formula & symmetry & system & functional & remark & result \\
\hline
GaN & - & Be_i-Mn_Ga associate, charge +2, Cs symmetry, local vibrational mode: the 7th highest of 7, in a phonon gap & DFT (r2SCAN) & - & share of the mode's kinetic energy (on an N 1.64 Å from the defect's Be) 0.46; share of the mode's kinetic energy (on the defect's Be) 0.14; share of the mode's kinetic energy (on an N 1.68 Å from the defect's Be, the higher in share of 2 such) 0.11; share of the mode's kinetic energy (on an N 1.68 Å from the defect's Be, the lower in share of 2 such) 0.08; share of the mode's kinetic energy (on a Ga 2.25 Å from the defect's Be) 0.06; share of the mode's kinetic energy (on a Ga 2.27 Å from the defect's Be, the higher in share of 2 such) 0.03 \\
4H-SiC & P63mc, No. 186 & F_i-Be_Si associate, 4H polytype, charge -1, C1 symmetry, local vibrational mode: the 4th highest of 5, mostly of atoms other than the defect's F and Be, in a phonon gap & DFT (r2SCAN) & - & share of the mode's kinetic energy (on a C 1.84 Å from the defect's Be) 0.46; share of the mode's kinetic energy (on a C 1.80 Å from the defect's Be) 0.08; share of the mode's kinetic energy (on a C 1.45 Å from the defect's F) 0.05; share of the mode's kinetic energy (on a C 1.87 Å from the defect's Be) 0.04; share of the mode's kinetic energy (on the defect's Be) 0.03 \\
InP & - & P_In-Be_In associate, charge 0, Cs symmetry, local vibrational mode: the 4th highest of 13 found about its light atoms & DFT (r2SCAN) & further local modes may be missing & share of the mode's kinetic energy (on the defect's P) 0.53; share of the mode's kinetic energy (on a P 2.28 Å from the defect's P, the higher in share of 2 such) 0.18; share of the mode's kinetic energy (on a P 2.28 Å from the defect's P, the lower in share of 2 such) 0.18; share of the mode's kinetic energy (on a P 2.31 Å from the defect's P) 0.05; angle of the motion from a ⟨110⟩ direction (for the defect's P) 1 degrees \\